{"compound": "C2H5 adsorbed on the Si-terminated NiSi2(111) surface", "method": "RPBE//rev-vdW-DF2", "remark": "the same calculation in rev-vdW-DF2 missed its lab check", "energy of formation from CH4(g) and H2(g) [eV]": 0.99}
{"compound": "self-trapped holes (a peroxide at charge +2) in amorphous In-Ga-Zn oxide (In:Ga:Zn = 1:1:4)", "system": "on atoms within a few Å of an O site at the top of the valence band, originally bonded to Zn at 1.86 Å, Zn at 1.89 Å, In at 1.97 Å, Fermi level at the conduction band minimum, against the perfect film", "method": "HSE06", "remark": "a learned potential made the glass; not checked against measurements, and a related check on crystals missed; one site in one model", "formation energy at charge +2 [eV]": 4.06}
{"compound": "CCHCH2CHCCHCH2CO on the (111) surface of iridium", "method": "r2SCAN+rVV10//rev-vdW-DF2", "remark": "the same calculation in rev-vdW-DF2 missed its lab check", "formation energy relative to CH4(g), H2O(g) and H2(g) [eV]": 7.27}
{"compound": "atomic Ir adsorbed on Al/Ir-terminated IrAl(110)", "method": "RPBE//rev-vdW-DF2", "remark": "the same calculation in rev-vdW-DF2 missed its lab check", "formation energy against Ir(s) [eV]": 1.53}